Calculated properties

Formula  Space group  Case  Method  Result
GaAlSe₃  Cc  Cr dopant on an Al site (Cr_Al)  the study of a defect in HSE06 (with r2SCAN+rVV10's lattice and size correction)  donor level below the CBM (HSE06) 2.38 eV; EA − E_VBM of the defect (HSE06) 1.00 eV; deepest defect level from the nearest band edge (HSE06) 1.00 eV
Ba4Sn3O10  Cmce  (001) surface  r2SCAN  surface energy γ 0.85 J m⁻²
Sr₃SbBO₃  P6₃/mmc  -  r2SCAN+rVV10  cell volume per atom 20.9 Å^3/atom
scheelite zirconium germanate  -  -  a search for surface states (r2SCAN)  computed extension of empty surface states into the gap from the conduction band edge 0.00 eV; computed intrusion of filled surface bands into the bulk gap 0.11 eV; computed energy range of the band gap covered by surface states 0.11 eV